DFT results

tetragonal Pd$_4$Te(001) slab [P-42$_1$c], 14.4 Å thick film / DFT-HSE06 / mean density of states in a window of roughly ±0.2 eV centred on E$_F$ 0.423 states/eV per atom
monoclinic Nb$_2$WMo$_8$(100) slab [C2/m], 7.8 Å thick film / DFT-PBEsol / surface formation energy 3.31 J m-2
BaPd2Ag4 [I4/mmm], (100) surface, 3.5 Å film / DFT-r2SCAN / surface formation energy 1.08 J m-2
tetragonal Sr$_3$BiS$_4$ [I4/mmm] / DFT-HSE06 / theoretical energy gap 0.00 eV
Ag2CdSnS3Se [Cm] / MACE-MPA-0 (machine-learned potential) / formation energy per atom -0.35 eV per atom
NbMo3Co4Si4 [Pm] / PET-OMat-S (machine-learned potential) / shear modulus (VRH average) 118.9 GPa / Hill Young's modulus E$_H$ 303.8 GPa / highest Γ-point phonon frequency of the simulation cell 439.3 1/cm / mixing enthalpy with respect to Pnma NbCoSi and Pnma MoCoSi -4.222 meV atom⁻¹ / Poisson's ratio from the Hill-averaged bulk and shear moduli 0.277 / isotropic aggregate V$_P$ 7.004 km/s
tetragonal IrCo$_4$Al$_5$ [P4/mmm] / MACE-MPA-0 (machine-learned potential) / formation energy per atom -0.67 eV per atom
Sc4ZrRu5 [P4/mmm] / MS1 (remark: doubtful: it includes the strain energy of another functional's geometry) / formation energy per atom -0.58 eV per atom
BaSrIn2Al2Te8 [P422] / DFT-PBEsol / hole effective mass (harmonic mean over directions) 0.620 mₑ / mixing enthalpy with respect to P4/nbm BaInAlTe$_4$ and P4/nbm SrInAlTe$_4$ 0.475 meV atom⁻¹
orthorhombic Mg$_2$Zn$_3$Ga$_4$ [Fmmm] / DFT-PBEsol / volume 17.0 Å^3/atom
orthorhombic Bi$_2$OS$_2$ [Cmme], arsenic substituting for sulfur (4-fold site), site fraction 1/12 / DFT (LDA) (remark: doubtful) / total spin magnetic moment of the cell 0.493 μ_B / max. atomic spin moment m$_s$ 0.310 μ_B
trigonal Sc$_3$AgAu$_2$Al$_3$ [P31c] / r2SCAN+D3(BJ)-ATM / volume 18.2 Å^3/atom
triclinic Bi$_2$Sb$_4$STe$_8$ [P1], arsenic substituting for bismuth (next to 2 S and 4 Te), site fraction 1/4 / DFT (LDA) (remark: doubtful: it includes the strain energy of another functional's geometry) / substitution energy E$_{sub}$ 0.76 eV
SnSeTe [Pnma], (010) surface, 8.1 Å film / DFT-PBEsol / E$_{vac}$ − E$_{VBM}$ 4.94 eV
triclinic silver antimony sulfide [P-1] / DFT-HSE06 / theoretical largest gap near E$_F$ 2.134 eV / theoretical E$_{LUMO}$ − E$_{HOMO}$ 2.134 eV; vs measured: AgSbS2 (phase not stated): band gap 1.73 eV
MgCd5S4Te2 [P3m1], neutral Te vacancy (next to 1 Cd and 3 Mg), 36-atom cell, from the pure elements / DFT-PBEsol / defect formation energy 2.39 eV
Ga3Al2P2As3 [Cm], neutral Al-on-As antisite (next to 3 Al and 1 Ga), 30-atom cell, from the pure elements / DFT-PBEsol (remark: doubtful) / defect formation energy 3.52 eV
orthorhombic TiCoAl(001) slab [Cmcm], 6.0 Å thick film / DFT-PBEsol / workfunction 4.22 eV
monoclinic MgHgO$_2$(001) slab [C2/c], 5.3 Å thick film / DFT-r2SCAN / EA 3.14 eV
monoclinic Sc$_3$Te$_4$ [C2/m] / MACE-MPA-0 (machine-learned potential) / volume 28.7 Å^3/atom
tetragonal Pt$_4$CuAg [I-4m2] / EAM (force field) / mixing enthalpy with respect to Fd-3m Pt$_2$Ag and Fd-3m Pt$_2$Cu 6.757 meV atom⁻¹
orthorhombic MgZnO$_2$ [C222], indium substituting for zinc (site 2 of 2), site fraction 1/12 / DFT-PBEsol / theoretical largest gap near E$_F$ 1.653 eV / theoretical E$_{LUMO}$ − E$_{HOMO}$ 0.000 eV; vs measured: Mg0.5Zn0.5O (alloy): band gap 4.5 eV (film, metastable solid solution)
hexagonal Ba$_5$Al$_5$Si [P-6m2], neutral aluminum vacancy defect (3-fold site), 44-atom cell, μ$_i$ = μ$_i$(pure element) / PET-MAD-S 1.6 (machine-learned potential) / defect formation energy 1.19 eV
orthorhombic Mo$_3$GeSi$_5$(010) slab [Imm2], 19.3 Å thick film / r2SCAN+SOC / mean density of states in a window of roughly ±0.2 eV centred on E$_F$ 0.310 states/eV per atom